Simulation summary

Compound  Case  Functional  Remark  Result
amorphous AlN  one Ne atom, at one cell's bottleneck, in a ring of 4 Al and 4 N atoms, centred 1.68 Å from the nearest atom of the undisturbed glass, closest contact Ne to Al 2.04 Å  transition-state theory on r2SCAN+rVV10  not checked against measurements; a learned potential made the glass; bonds of the glass change; uncertain by an order of magnitude or more; a real film may be far more permeable  log10 of the permeability in mol/(m s Pa) (that cell's, dilute gas, 25 °C) -80.4; log10 of the permeability in mol/(m s Pa) (that cell's, dilute gas, 200 °C) -56.0; log10 of the permeability in mol/(m s Pa) (that cell's, dilute gas, 400 °C) -43.6
P–Hg pair (neutral atoms, isolated)  lowest electronic state found, relative to the separated-atom limit  scalar-relativistic CCSD(T)  not checked against measurements  interaction energy (1.1 Å apart) 88.14 eV; interaction energy (1.2 Å apart) 57.01 eV; interaction energy (1.3 Å apart) 37.29 eV; interaction energy (1.4 Å apart) 24.49 eV; interaction energy (1.5 Å apart) 16.05 eV; interaction energy (1.6 Å apart) 10.45 eV
hafnon (hafnium(IV) silicate)  vacancy on the Si sublattice (V_{Si}), charge -2, spin 1, about C2 symmetry, nucleus: Hf with 8 O at 1.93 to 2.37 Å, 4.42 Å from the atom with the most spin, mean of 2 alike  r2SCAN on HSE06 geometries  this charge is never the stable one; the isotropic part lacks core polarization  isotropic ¹⁷⁷Hf hyperfine coupling a 4.62 MHz; axial ¹⁷⁷Hf hyperfine coupling b (A∥ = a + 2b) 0.56 MHz
gas-phase dissociative electron attachment e⁻ + CH2(SiMe3)2 → (CH3)3SiCHSi(CH3)3⁻ + H  parent molecule: bis(trimethylsilyl)methane  r2SCAN-D4//ωB97X-D3(BJ)  not checked against measurements  thermochemical threshold energy at 0 K 2.62 eV
Ca-doped m-ZrO2 (space group P21/c), 3.12 cat.% Ca, with 1.56% compensating and 1.56% uncompensated vacancies on the O sites  fully relaxed, single Zr31CaO62 SQS  DFT (LDA)  not checked against measurements  energy relative to the polar Pca21 phase -27.2 meV per formula unit
the gas-phase dissociative ionization e⁻ + SiMe(OMe)2 → Si(OMe)2 + CH3⁺ + 2 e⁻  -  PBE0-D3(BJ)//ωB97X-D3(BJ)  not checked against measurements  thermochemical threshold energy at 0 K 11.81 eV
P–Pb pair (neutral atoms, isolated)  lowest electronic state found, relative to the separated-atom limit  scalar-relativistic PBE0  not checked against measurements; lacks spin-orbit coupling, which matters here  interaction energy (1 Å apart) 146.2 eV; interaction energy (1.1 Å apart) 94.63 eV; interaction energy (1.2 Å apart) 62.08 eV; interaction energy (1.3 Å apart) 40.74 eV; interaction energy (1.4 Å apart) 26.35 eV; interaction energy (1.5 Å apart) 16.49 eV
gas-phase reaction Si(CH3)3(NHSi(CH3)3) + Si(NH2)4 → Si(CH3)3(NH2) + Si(CH3)3(NHSi(NH2)3)  second reactant: a molecular model of an amino group; surface modeled: silicon nitride  r2SCAN-D4//ωB97X-D3(BJ)  not checked against measurements; part of the path wasn't followed, so the barrier may be higher  transition-state enthalpy at 298 K (relative to the separated reactants, singlet path) 121.9 kJ/mol